We ran transition-state theory on HSE06-D3(BJ)//r²SCAN+rVV10 on the reaction Si2H6(g) → Si2H5* + H* (dissociative adsorption) at neighbouring atoms of two dimers in one row (bare Si and bare Si) on clean Si(001)-2×1 (2.36 nm² cell) (remark: r2SCAN+rVV10 missed its lab check on barriers) and found that its log10 of the rate constant of crossing the barrier in s⁻¹ (from the adsorbed state, 1000 °C) is 10.7.